Relaxed structures from a DFT study of one impact of a neutral 25 eV Ne atom on Si(100)-(2×1), with one F on each dimer atom; incident along the normal, aimed at a point 0.1 Å from the highest Si atom, on a line that passes 0.59 Å from F 1.5 Å above the top and 0.10 Å from Si at the top

They can include metastable forms, forms that only their symmetry keeps from distorting, and reference structures, such as a clean host or a free molecule. Many lattices were held, and may come from another functional. Learned potentials proposed many of the starting structures, and made any amorphous part.

A slab after an impact (16 F, 32 H and 144 Si atoms), relaxed in r2SCAN with the first 64 atoms held:
192
Lattice="10.8715 10.8715 0 -10.8715 10.8715 0 0 0 27.2" pbc="T T F"
H 0.805 0.805 2.004
H 1.912 1.912 2.004
H -1.914 3.522 2
H 3.523 3.523 2.004
H -0.804 4.632 2
H 4.63 4.63 2.004
H -4.63 6.241 2.004
H 0.804 6.24 2
H 6.241 6.241 2.004
H -3.523 7.348 2.004
H 1.914 7.35 2
H 7.348 7.348 2.004
H -7.35 8.957 2
H -1.912 8.959 2.004
H 3.522 8.957 2
H 8.959 8.959 2.004
H -6.24 10.068 2
H -0.806 10.066 2.004
H 4.632 10.068 2
H 10.066 10.066 2.004
H -4.632 11.675 2
H 0.805 11.677 2.004
H 6.24 11.675 2
H -3.522 12.786 2
H 1.912 12.784 2.004
H 7.35 12.786 2
H -1.914 14.393 2
H 3.523 14.395 2.004
H -0.804 15.503 2
H 4.63 15.502 2.004
H 0.804 17.111 2
H 1.914 18.221 2
Si 0 0 2.927
Si -2.718 2.718 2.927
Si 2.718 2.718 2.927
Si -5.436 5.436 2.927
Si 0 5.436 2.927
Si 5.436 5.436 2.927
Si -8.154 8.154 2.927
Si -2.718 8.154 2.927
Si 2.718 8.154 2.927
Si 8.154 8.154 2.927
Si -5.436 10.872 2.927
Si 0 10.872 2.927
Si 5.436 10.872 2.927
Si -2.718 13.589 2.927
Si 2.718 13.589 2.927
Si 0 16.307 2.927
Si -1.359 1.359 4.286
Si -4.077 4.077 4.286
Si 1.359 4.077 4.286
Si -6.795 6.795 4.286
Si -1.359 6.795 4.286
Si 4.077 6.795 4.286
Si -9.513 9.513 4.286
Si -4.077 9.513 4.286
Si 1.359 9.513 4.286
Si 6.795 9.513 4.286
Si -6.795 12.231 4.286
Si -1.359 12.231 4.286
Si 4.077 12.231 4.286
Si -4.077 14.948 4.286
Si 1.359 14.948 4.286
Si -1.359 17.666 4.286
Si -2.717 5.432 5.635
Si 0.015 8.145 5.62
Si -8.159 10.875 5.634
Si -2.718 10.873 5.647
Si 2.721 10.87 5.628
Si -5.45 13.608 5.618
Si 5.437 13.587 5.63
Si -2.718 16.312 5.628
Si -0.004 19.025 5.628
Si -0.004 2.718 5.655
Si 2.709 5.435 5.661
Si -5.437 8.153 5.65
Si 5.434 8.154 5.653
Si 8.151 10.871 5.653
Si 0 13.59 5.654
Si 2.719 16.308 5.656
Si -1.386 4.08 7.012
Si -4.074 6.782 6.999
Si 1.328 6.796 7.017
Si -6.811 9.516 6.998
Si -1.311 9.514 6.97
Si 4.055 9.52 7.001
Si -9.514 12.208 7.008
Si 1.381 12.223 6.995
Si 6.771 12.234 7
Si -4.081 12.281 6.967
Si -6.798 14.926 7.012
Si 4.095 14.937 7
Si -1.367 14.973 6.994
Si -4.069 17.648 6.995
Si 1.344 17.682 6.997
Si -1.356 20.36 6.995
Si -2.636 8.109 8.314
Si -5.49 10.957 8.312
Si -5.392 5.39 8.377
Si -0.051 5.447 8.383
Si 2.691 8.163 8.358
Si 0.051 10.842 8.357
Si 5.399 10.889 8.362
Si -8.156 13.556 8.378
Si -2.747 13.64 8.351
Si 2.746 13.572 8.365
Si 8.114 13.595 8.366
Si -5.423 16.283 8.35
Si -0.024 16.34 8.364
Si -2.705 18.994 8.357
Si 2.671 19.065 8.371
Si 0.002 21.704 8.358
Si -3.786 9.811 9.374
Si 4.065 6.777 9.64
Si 6.779 9.5 9.638
Si 9.499 12.214 9.641
Si -1.271 12.32 9.596
Si 1.375 14.97 9.646
Si 4.023 17.615 9.609
Si 1.338 4.07 9.668
Si -1.391 6.779 9.841
Si 1.349 9.479 9.801
Si -6.822 12.217 9.83
Si 4.058 12.222 9.801
Si -4.106 14.943 9.79
Si 6.789 14.918 9.828
Si -1.378 17.653 9.795
Si 1.324 20.375 9.813
F -4.626 8.955 10.666
Si -0.05 2.72 10.975
Si 2.688 5.451 10.982
Si 5.419 8.14 10.957
Si 8.133 10.86 10.959
Si -2.594 10.999 10.955
Si 0.035 13.628 10.986
Si 2.7 16.299 11.033
Si -2.731 5.376 11.246
Si 0.02 8.095 11.208
Si 2.706 10.842 11.179
Si -8.218 10.862 11.223
Si -5.487 13.61 11.195
Si 5.409 13.568 11.209
Si -2.75 16.296 11.178
Si -0.034 19.008 11.201
Si -5.791 7.804 11.341
Si 6.705 6.834 12.439
Si 4.115 9.427 12.442
Si -1.455 9.508 12.397
Si 9.428 9.565 12.445
Si -4.082 12.141 12.399
Si 1.254 12.223 12.433
Si 6.847 12.162 12.448
Si -1.366 14.847 12.435
Si 1.259 1.458 12.458
Si -1.213 4.055 12.508
Si 3.944 4.129 12.465
Si 1.352 6.624 12.508
Si 3.967 14.956 12.497
Si 1.346 17.566 12.487
Si -4.211 6.659 12.624
Si -6.934 9.401 12.607
Si -2.22 2.237 13.625
Si 4.892 5.927 13.629
Si 3.173 7.625 13.626
Si -3.287 8.607 13.602
Si 7.625 8.637 13.626
Si -4.99 10.312 13.605
Si 5.924 10.349 13.63
Si -0.569 11.31 13.619
Si 10.337 11.377 13.629
Si -2.275 13.021 13.622
Si 2.14 14.021 13.643
Si 0.432 15.733 13.647
Si 2.072 3.323 13.68
Si 4.819 16.711 13.836
Si 3.068 18.465 13.824
Si 0.385 5.022 13.972
F 2.572 2.808 15.129
F 5.275 5.548 15.147
F -2.87 8.309 15.128
F 8.002 8.254 15.144
F -5.291 10.724 15.132
F -0.184 10.947 15.136
F -2.635 13.396 15.144
F 2.866 8.043 15.153
F 5.559 10.722 15.153
F 10.692 10.986 15.15
F 8.246 13.424 15.152
F 2.514 13.649 15.162
F 0.068 16.104 15.167
F 5.161 16.292 15.347
F 2.597 18.86 15.308
